Simulation summary

PBEsol ΔSCF on r2SCAN+rVV10 geometries gives a surface Zn atom (bonded to 3 O, and to Cl of the adsorbate; level with the adsorbate-free surface's top heavy atom) beside reacted SiMe3Cl (split into C3H9Si (on O) and Cl (on Zn)) on clean wurtzite ZnO(101̄0) (adsorbate coverage of 0.75 per nm²) (remark: its lab check passed, but had no case like this; other products may be lower) a core-level Zn 2p3/2 binding-energy shift (relative to the substrate's own line) of 0.29 eV.